- Sr₂LaO₃ [Pnma]: r2SCAN mass density 4.87 g/cm3, energy relative to competing phases 89 meV/atom, cohesive energy E_c 5.61 eV per atom, electronic DOS g(E_F) 0.12 per eV per atom
- CoSn₃Sb₃ [P1]: r²SCAN+rVV10 mass density 7.09 g/cm3, cohesive energy E_c 3.31 eV per atom, electronic DOS g(E_F) 0.532 per eV per atom
- Zr₃MoN₆ [P4₂/nnm]: r2SCAN mass density 5.48 g/cm3, energy relative to competing phases 238 meV/atom, cohesive energy E_c 6.30 eV per atom, electronic DOS g(E_F) 0.02 per eV per atom
- Ba₃La₂Sb₄ [P2₁/c]: r2SCAN mass density 5.65 g/cm3, energy relative to competing phases 28 meV/atom, cohesive energy E_c 4.08 eV per atom
- Ni₂IrO₅ [Pc]: r²SCAN+U mass density 8.03 g/cm3, energy relative to competing phases 69 meV/atom, electronic DOS g(E_F) 0.19 per eV per atom
- Cr₃ZnB [Cmcm]: r2SCAN mass density 6.28 g/cm3, energy relative to competing phases 385 meV/atom, cohesive energy E_c 3.44 eV per atom, electronic DOS g(E_F) 0.34 per eV per atom
- C₁₃Bi₂₄ [P-3]: r²SCAN+rVV10 mass density 8.51 g/cm3, cohesive energy E_c 4.33 eV per atom, electronic DOS g(E_F) 0.08 per eV per atom
- Pd3SnO5 [Cmmm]: r²SCAN+rVV10 mass density 7.59 g/cm3, energy relative to competing phases 146 meV/atom, cohesive energy E_c 4.36 eV per atom, electronic DOS g(E_F) 0.10 per eV per atom
- YMg₂O₂(PO₄) [P-1]: r²SCAN+rVV10 mass density 3.91 g/cm3, cohesive energy E_c 5.95 eV per atom
- cobalt(II) sulfide (CoS) [P4/nmm]: r²SCAN+rVV10 mass density 4.82 g/cm3, energy relative to competing phases 144 meV/atom, cohesive energy E_c 4.37 eV per atom, electronic DOS g(E_F) 0.53 per eV per atom [experiment: CoS (P63/mmc): density 5.95 g/cm³, cohesive energy 805 kJ/mol (heats of formation)]
- HfTa₂Co₉ [P-3m1]: r2SCAN mass density 12.24 g/cm3, energy relative to competing phases 82 meV/atom, cohesive energy E_c 5.47 eV per atom, electronic DOS g(E_F) 0.85 per eV per atom
- Au4ZrO4 [P1]: r2SCAN mass density 12.07 g/cm3, energy relative to competing phases 64 meV/atom, cohesive energy E_c 4.65 eV per atom, electronic DOS g(E_F) 0.12 per eV per atom
- IrSF [R-3]: r²SCAN+rVV10 mass density 8.49 g/cm3, energy relative to competing phases -3 meV/atom, cohesive energy E_c 4.86 eV per atom
- BaMn₂N₂ [P2₁/m]: r2SCAN mass density 5.97 g/cm3, energy relative to competing phases -2 meV/atom, cohesive energy E_c 4.29 eV per atom
- BaCr₂RuO₆ [Pnma]: r²SCAN+U mass density 5.19 g/cm3, energy relative to competing phases 36 meV/atom
- NbFe₄Si₂ [P4₂/mnm]: r2SCAN mass density 6.94 g/cm3, energy relative to competing phases 120 meV/atom, cohesive energy E_c 5.16 eV per atom, electronic DOS g(E_F) 0.72 per eV per atom
- NdPd₃H₄ [P6₃/mmc]: r²SCAN+rVV10 mass density 9.05 g/cm3, energy relative to competing phases 26 meV/atom, electronic DOS g(E_F) 0.25 per eV per atom
- YNbF₆ [Pm]: r2SCAN mass density 4.21 g/cm3, energy relative to competing phases 70 meV/atom, cohesive energy E_c 5.71 eV per atom
- Ag₄Se [Cmcm]: r²SCAN+rVV10 mass density 9.45 g/cm3, cohesive energy E_c 3.09 eV per atom, electronic DOS g(E_F) 0.19 per eV per atom
- LaSc₂Ge₃ [Cmcm]: r2SCAN mass density 5.64 g/cm3, energy relative to competing phases 111 meV/atom, cohesive energy E_c 4.75 eV per atom, electronic DOS g(E_F) 0.66 per eV per atom
- SrZnGa₂S₅ [P2₁2₁2₁]: r2SCAN mass density 3.59 g/cm3, energy relative to competing phases 98 meV/atom, cohesive energy E_c 3.83 eV per atom
- MgSc₃GeN₅ [Pm]: r2SCAN mass density 4.33 g/cm3, electronic DOS g(E_F) 0.04 per eV per atom
- ScOs₂BC₂ [P6₃/mmc]: r2SCAN mass density 11.92 g/cm3, energy relative to competing phases 250 meV/atom, cohesive energy E_c 7.04 eV per atom, electronic DOS g(E_F) 0.32 per eV per atom
- Fe₂Al₅Ge₃ [Amm2]: r2SCAN mass density 4.67 g/cm3, energy relative to competing phases 57 meV/atom, cohesive energy E_c 4.00 eV per atom, electronic DOS g(E_F) 0.10 per eV per atom